Relaxed structures from a DFT study of Ta on Hf's site next to interstitial N in HfO2 (P21/c)

They can include metastable forms, forms that only their symmetry keeps from distorting, and reference structures, such as a clean host or a free molecule. Many lattices were held, and may come from another functional. Learned potentials proposed many of the starting structures, and made any amorphous part.

A supercell with the defect (47 Hf, 1 N, 96 O and 1 Ta atoms, charge -3, net moment 1 μB), relaxed in HSE06:
145
Lattice="-4.2489 10.3633 -5.2169 4.2489 10.3633 5.2169 11.0918 -5.1816 -5.2374" pbc="T T T"
Ta 7.775 5.476 -8.975
O 6.182 6.441 -7.992
N 8.859 6.821 -7.789
O 6.659 3.844 -7.748
O 6.631 9.007 -7.746
O 8.466 0.828 -7.027
O 3.37 6.066 -7.041
O 8.49 11.256 -7.046
Hf 5.128 4.981 -6.753
Hf 5.091 10.132 -6.756
Hf 9.804 5.213 -6.75
Hf 7.335 2.394 -6.316
Hf 7.465 7.47 -6.329
Hf 2.187 7.564 -6.295
O 9.129 3.307 -6.093
O 9.024 -1.717 -6.02
O 3.887 3.504 -6.026
O -1.24 8.704 -5.993
O 3.883 8.66 -6.028
O 9.021 8.745 -5.918
O 8.047 5.561 -5.777
O 10.828 -3.88 -5.364
O 10.867 1.218 -5.35
O 5.676 6.478 -5.367
O 5.749 11.643 -5.359
O 10.855 11.643 -5.353
O 5.749 1.256 -5.334
O 0.604 6.454 -5.327
O 10.809 6.493 -5.319
O 0.631 11.587 -5.324
O 6.171 3.885 -5.12
O 1.089 9.091 -5.106
O 6.195 9.161 -5.138
O 8.05 1.721 -4.422
O 2.94 6.894 -4.431
O 2.952 12.061 -4.424
O 8.051 12.12 -4.43
Hf 9.796 2.792 -4.175
Hf 4.709 7.967 -4.164
Hf 4.641 13.164 -4.151
Hf 9.793 -2.379 -4.139
Hf 4.651 2.82 -4.139
O 7.904 7.26 -4.125
Hf -0.473 8.027 -4.096
Hf 9.755 8.048 -4.074
Hf 9.789 13.204 -4.147
Hf -0.772 12.937 -3.96
Hf 7.009 5.445 -3.857
Hf 6.878 0.225 -3.686
Hf 11.994 0.207 -3.71
Hf 1.758 5.423 -3.685
Hf 11.968 5.388 -3.716
Hf 1.767 10.549 -3.68
Hf 6.892 10.587 -3.727
Hf 11.986 10.595 -3.704
Hf 6.879 15.763 -3.688
O 8.58 -0.882 -3.424
O 3.417 4.258 -3.374
O 8.643 4.293 -3.427
O -1.782 9.461 -3.355
O 3.493 9.463 -3.41
O 8.681 9.658 -3.418
O 3.457 14.661 -3.407
O 8.579 14.669 -3.414
O 5.328 11.699 -2.754
O 5.303 1.326 -2.734
O 10.432 1.328 -2.746
O 0.163 6.512 -2.727
O 5.316 6.498 -2.749
O 10.424 6.516 -2.714
O 0.305 11.655 -2.692
O 10.442 11.724 -2.727
O 5.298 16.882 -2.728
O 5.753 -1.33 -2.492
O 5.757 3.826 -2.513
O 10.916 3.849 -2.483
O 0.646 3.855 -2.538
O 0.652 9.019 -2.536
O 5.821 9.026 -2.528
O 10.902 9.032 -2.471
O 5.769 14.226 -2.51
O 0.648 14.205 -2.439
O 2.581 0.967 -2.054
O 7.612 0.875 -1.816
O 7.621 5.988 -1.826
O 2.481 6.07 -1.815
O 12.74 6.064 -1.829
O 7.612 11.244 -1.816
O 2.564 11.251 -1.808
O 2.501 16.436 -1.823
Hf 4.236 10.125 -1.559
Hf 4.201 -0.191 -1.547
Hf 4.206 4.918 -1.505
Hf 9.331 4.945 -1.528
Hf -0.895 4.955 -1.523
Hf 9.333 10.175 -1.513
Hf -0.882 15.334 -1.499
Hf 4.203 15.342 -1.536
Hf 1.335 2.348 -1.196
Hf 6.452 7.497 -1.151
Hf 6.396 2.387 -1.06
Hf 11.561 2.379 -1.098
Hf 11.558 7.549 -1.078
Hf 1.276 7.611 -1.1
Hf 1.318 12.714 -1.086
Hf 6.451 12.755 -1.113
Hf 1.326 17.936 -1.094
O 8.169 8.618 -0.851
O 8.158 3.446 -0.806
O 13.266 3.488 -0.816
O 3.027 8.654 -0.81
O 3.032 13.837 -0.805
O 2.982 3.468 -0.725
O 4.857 6.431 -0.135
O 9.993 6.429 -0.118
O 4.88 11.622 -0.148
O 0.267 3.894 0.108
O 5.368 3.923 0.093
O 10.463 3.931 0.114
O 5.352 9.082 0.061
O 10.455 9.098 0.124
O 5.342 14.301 0.096
O 0.232 19.477 0.067
O 0.278 9.089 0.18
O 0.266 14.315 0.151
O 2.201 1.311 0.316
O 7.208 12.058 0.706
O 2.068 6.901 0.796
O 7.176 6.852 0.755
O 12.302 6.897 0.792
O 2.073 12.063 0.79
O 2.069 17.267 0.798
Hf 3.779 7.979 1.053
Hf 8.878 7.967 1.058
Hf 3.775 13.181 1.052
Hf 6.016 10.577 1.441
Hf 5.959 5.345 1.498
O 2.599 4.315 1.838
O 7.703 9.445 1.771
O 2.616 9.491 1.81
O 2.597 14.662 1.808
O 4.438 6.521 2.481
O 4.439 11.687 2.451
O 4.932 9.036 2.69
Hf 3.358 10.143 3.676
